Computed values

## SiPh(OMe)3 adsorbed on TiN(111), with a full layer of O in the places of the next N, adsorbed as the whole molecule, 0.68 per square nanometre
vdW-DF2 results
remark: not checked against measurements; an idealized termination; a bond of the surface opens
electronic adsorption energy ΔE_ads, exothermic negative: -2.02 eV

## gaseous CF2CFCF2, name: pentafluoroallyl radical
binary-encounter-Bethe (BEB) theory on Hartree-Fock orbitals with an ωB97M-V threshold results
remark: not checked against measurements
70 eV total electron ionisation (EI) cross-section: 8.17 Å²
100 eV total electron ionisation (EI) cross-section: 8.90 Å²
200 eV total electron ionisation (EI) cross-section: 8.29 Å²
500 eV total electron ionisation (EI) cross-section: 5.54 Å²
1000 eV total electron ionisation (EI) cross-section: 3.55 Å²

## bilayer of a-HfO2 on top of a-InGaZnO4, O atom (bonded to 1 Ga at 1.81 Å, 1 Zn at 1.98 Å and 1 In at 2.11 Å; 6.5 Å into the amorphous InGaZnO4 from the interface) in a stack
PBEsol ΔSCF on HSE06 geometries results
remark: atoms' shifts narrowly missed their lab check; one small model of the interface
O 1s core-electron binding energy shift (ΔCEBE), with the a-InGaZnO4 interior average set to zero: 0.15 eV
initial-state contribution to the O 1s core-level shift relative to the mean line inside the amorphous InGaZnO4: 0.00 eV
final-state (relaxation) component of the O 1s chemical shift referenced to the mean peak position inside the amorphous InGaZnO4: 0.15 eV

## chlorinated m-HfO2(-111) with 9.2 Cl/nm², reaction Hf(NMe2)3* + Cl* + HNMe2(g) → Hf(NMe2)4* + HCl(g) at a top Hf atom (originally bonded to 4 O and 3 Cl), cell area 1.31 nm²
rev-vdW-DF2//r2SCAN+rVV10 results
remark: not checked against measurements; a state may be metastable; includes the strain of a crowded layer; may include a rearrangement of the surface
energy of reaction for ligand uptake: 1.58 eV

## AlN(0001), with NH2 on three in four of the top Al atoms and NH3 on the rest, reaction N-H* + SiMe2(NMe2)2 → N-SiMe2(NMe2)* + HNMe2 (SiMe2(NMe2)2 = bis(dimethylamino)dimethylsilane), 1.00 nm² cell, gas at 10 Pa
transition-state theory on HSE06-D3(BJ)//r2SCAN+rVV10 results
remark: not checked against measurements; includes a surface proton's move; the polar slab has an unscreened field
Arrhenius activation energy for desorption of the gaseous product at 250 °C: 0.38 eV
base-10 logarithm of the product desorption rate constant in s⁻¹ at 250 °C: 12.2

## wurtzite-structure AlN with 8.33% of its cation sites occupied by La, (0001) film, εxx = εyy = +2%, single SQS cell (Al44La4N48), single ferroelectric domain
PBEsol results
remark: not checked against measurements
piezoelectric stress constant e33: 2.06 C/m2
piezoelectric stress constant e31: -0.54 C/m2
piezoelectric stress constant e15: -0.32 C/m2
effective piezoelectric stress coefficient e31,f of a clamped film: -1.35 C/m2

## Mn(EtCp)2 adsorbed on hydroxylated α-Al2O3(0001), with 15.3 bridging OH per nm², adsorbed as the whole molecule, 0.73 per square nanometre
r2SCAN+rVV10 results
net Bader charge of the adsorbate: 0.01 e
ΔE_vac on adsorption: 0.22 eV
absolute net spin population of the adsorbate from Hirshfeld analysis: 4.99 μB

## an isolated pair of neutral As and La atoms, lowest electronic state found, spin-unrestricted
scalar-relativistic r2SCAN results
⟨S²⟩ value at R = 0.7 Å: 6.02
⟨S²⟩ value at R = 0.8 Å: 2.01
⟨S²⟩ value at R = 0.9 Å: 2.01
⟨S²⟩ value at R = 1 Å: 2.01
⟨S²⟩ value at R = 1.1 Å: 2.00
⟨S²⟩ value at R = 1.2 Å: 2.00

## cubic SrTiO3, La_{Ti}, chemical potentials referenced to the elemental phases
rev-vdW-DF2 with HSE06 band edges results
remark: not converged with the cell's size; not checked against measurements
defect formation energy at mid-gap: 4.20 eV
defect charge state q (EF at midgap): -1 e

## gas-phase reaction TiCp(NMe2)3 + HF → TiCpF(NMe2)2 + HNMe2
PBE0-D3(BJ) results
remark: not checked against measurements; the reactants first form a complex; the barrier from the reactants' complex may be much higher
enthalpy of activation, ΔH‡, at T = 298 K for a single step, with separated reactants as the zero of enthalpy: -33.6 kJ mol⁻¹
S(TS) − ΣS(separated reactants) at 298 K and 1 bar, one step: -171 J/(mol K)

## H-Si(111) surface with each top Si atom singly terminated, etch step (*Si)GeH(OH)2 → *Si(OH) + GeH(OH)(g) (GeH(OH) leaving), in-plane cell area of 1.15 nm²
r2SCAN+rVV10 results
Si-O distance at the transition state (a bond that the reaction forms): 2.04 Å
scissile Ge–O bond length in the transition structure: 1.95 Å
scissile Ge–Si bond length in the transition structure: 2.45 Å

## Si2N2O (Cmc21), P on Si's site next to interstitial H, charge +1, spin 1/2, about C1 symmetry, nucleus: N with 3 Si at 1.71 to 1.74 Å, 2.54 Å from the atom with the most spin
r2SCAN on HSE06 geometries results
remark: this charge is never the stable one
e²Qq/h (¹⁴N): -2.15 MHz
site spin magnetisation (Voronoi-cell integration): 0.037 electrons

## cleavage of the Al–O bond by H2O2 (O–O bond retained) in water for the Al(OH)2(H2O)-OAl(OH)2(H2O) cluster model of Al2O3, microsolvated by 3 extra waters, 1 mol/L etchant, metal binds the entering ligand first
ωB97M-V/C-PCM//B3LYP-D4 results
remark: this method missed its lab check; the metal has fewer neighbors than in many solids, so may react far more easily than its film; the metal may hold too few waters; ωB97M-V's barriers on metals are below measured ones; forms with a further bridge, which can be much lower, were left out
Gibbs free energy barrier at 25 °C (largest rise from the reactants or any preceding minimum): 69.3 kJ mol⁻¹
log10 of the Eyring rate constant per bond (s⁻¹) at 25 °C and 1 M etchant: 0.6

## monoclinic ZrO2 (P21/c), interstitial Ag, in the lowest form on its migration path
r2SCAN results
remark: a rival form or path lies close; not checked against measurements
relaxation volume for q = +1, EF at the VBM: 11.8 Å3
relaxation volume in charge state +1 with the Fermi level at the conduction band minimum: 11.9 Å3

## unsupported (001) nanosheet comprising 6 cationic layers of m-Hf0.5Zr0.5O2 (P21/c), Hf and Zr alternate layer by layer, nitrogen incorporated on each face as 1 × (2 N for 3 O) per 27 Å²
r2SCAN+rVV10 results
remark: not checked against measurements
average Bader charge per cation in cation layer 1 from the higher-E_vac surface: 2.49 e
average Bader charge per cation in cation layer 2 from the higher-E_vac surface: 2.52 e
average Bader charge per cation in cation layer 3 from the higher-E_vac surface: 2.66 e
average Bader charge per cation in cation layer 4 from the higher-E_vac surface: 2.67 e
average Bader charge per cation in cation layer 5 from the higher-E_vac surface: 2.57 e
average Bader charge per cation in cation layer 6 from the higher-E_vac surface: 2.47 e

## rutile TiO2, (111) film strained 25% of the way to the lattice of SnO2, space group C2, the ideal rutile cell's axes a ≤ b, single domain at 0 K and fixed strain
PBEsol results
remark: the same calculation in r2SCAN+rVV10 missed its lab check; its symmetry isn't settled; undoped rutile TiO2 comes out much too soft
average static dielectric constant: 424
zero-frequency dielectric constant for E ⊥ film plane: 361
εa(0): 220
zero-frequency dielectric constant for E ∥ b: 220
total (ionic + electronic) dielectric constant in the c direction: 830

## diffusion of the interstitial O along the Σ5 (210)[001] symmetric tilt grain boundary in CsCl-type NiAl
r2SCAN results
remark: not checked against measurements
ΔEm ([001]): 0.38 eV
ΔEm ([1-20]): 2.24 eV
migration barrier along the easiest direction, referenced to bulk: 0.33 eV
migration barrier in the easiest direction minus the bulk's, plus the segregation energy: -1.89 eV

## an adlayer of atomic H on Al-terminated RuAl(100), 1.07 nm² cell
rev-vdW-DF2 results
remark: lies above a mixture of thinner and denser layers in rev-vdW-DF2
electron work function at a surface coverage of 14.9 nm⁻²: 5.46 eV
layer-averaged Bader charge of the adsorbates at a surface density of 14.9 nm⁻²: -0.54 e

## non-crystalline In-Ga oxide of metal composition In:Ga = 1:1, O atom (bonded to 2 In and 1 Ga; 3.49 Å from the defect) at an O vacancy holding two H (charge +2; as one H on metal and a hydroxyl; the missing O was bonded to 1 In and 2 Ga; nearest metals In at 2.0 Å, Ga at 2.2 Å, Ga at 2.2 Å, Ga at 3.2 Å and In at 3.3 Å)
LAK on r2SCAN geometries results
remark: such values missed their lab check; a learned potential made the glass; the structure isn't a minimum in HSE06
¹⁷O quadrupole coupling constant (C_Q): 4.85 MHz

## amorphous In-Ga-Zn oxide (In:Ga:Zn = 10:1:1), In atom (bonded to 5 O; to 6 O without the defect; 2.63 Å from the defect) at an O vacancy (charge +2; the missing O was bonded to 3 In and 1 Zn; nearest metals In at 2.5 Å, In at 2.5 Å, In at 2.6 Å, Zn at 2.7 Å and In at 3.3 Å)
LAK on r2SCAN geometries results
remark: such values missed their lab check, which had only other elements; a learned potential made the glass
¹¹⁵In quadrupolar coupling constant C_Q: 261 MHz

## adsorbate-free Cu (111) facet, Co atom (bonded to 7 C, and to Cu of the surface) of intact adsorbed CoCp(CO)2, surface concentration Γ = 1.14 nm⁻²
r2SCAN on r2SCAN+rVV10 geometries results
Bader charge on Co in the ground state: 0.55 e
net Bader charge of the core-ionized cobalt atom, core-hole charge included: 0.42 e
adsorbate Bader electron gain in the core-hole state (overstates charge transfer): 1.07

## amorphous In-Ga-Zn-O (In:Ga:Zn = 5:1:6), O atom (bonded to 2 In and 2 Zn at 1.98 to 2.38 Å), quenched, defect-free, sample ID 1
LAK on r2SCAN geometries results
remark: such values missed their lab check; a learned potential made the glass; the sign means little, as η is near 1
¹⁷O quadrupole coupling constant (C_Q): 4.26 MHz

## WC (P-6m2, #187), hydrogen atoms randomly occupying carbon lattice sites, concentration 6% on the carbon sublattice, 2.9 per 100 sites overall
PBEsol results
electronic density of states at the Fermi energy, N(EF): 0.25 states/(eV atom)

## polar orthorhombic (Pca21) ZrO2 with Co on 6.25% of the cation sites and compensating vacancies on 3.12% of the O sites, zero stress, one Zr30Co2O62 SQS supercell, best unconstrained minimum-energy path found for switching 32 f.u.
r2SCAN results
remark: not checked against measurements; its saddle is one of uniform reversal
activation barrier for ferroelectric switching: 20.4 meV per formula unit